HSE06 predicts that a Zr–O defect pair (Zr_In–O_i) in bixbyite In2O3 in Ia-3, no. 206 (charge 0, spin 1/2, on the In site with 6 O at a mean 2.19 Å, about C1 symmetry, nucleus: In with 6 O at 2.09 to 2.22 Å, 3.8 Å from the atom with the most spin) (remark: this charge is never the stable one; the isotropic part lacks core polarization) has an A_iso(¹¹⁵In) of -42.7 MHz and an anisotropic ¹¹⁵In hyperfine interaction constant b (A∥ = a + 2b) of 3.02 MHz.